First-principles data

* fluorinated bixbyite Y2O3(111), with 3.1 F per nm², reaction Y* + 3 F* + CO(g) → Y vacancy + YF3(CO)(g) at a top Y atom (originally bonded to 3 O and 3 F), 1.94 nm² cell: HSE06-D3(BJ)//r²SCAN+rVV10 (remark: not checked against measurements) overall reaction energy per atom removed 8.03 eV